Simulation summary

HSE12s run on SrRh2As2 (space group No. 154) finished: average volume per atom = 20.1 Å³/atom
AM05 run on Mo3Mn (space group Cmmm) finished: average volume per atom = 14.2 Å³/atom